Calculated properties

Crystal & Case & Functional & Remark & Surface energy [J m⁻²] \\
\hline
antiperovskite BiCa3N & (100) surface plane & r2SCAN meta-GGA & may be polar & 0.99 \\
scheelite-type TcAgO4 & (123) surface plane & r2SCAN meta-GGA & - & 0.27 \\